[TASK] near-interface oxygen vacancy in a-HfO2/a-In2O3, site with 3 Hf and 1 In neighbors in amorphous HfO2, 1.0 Å away from interface 1 (remark: one site in one model; shallow levels aren't counted; a lower structure may be missing): stable charge state q for any EF in the a-In2O3 gap = 2 e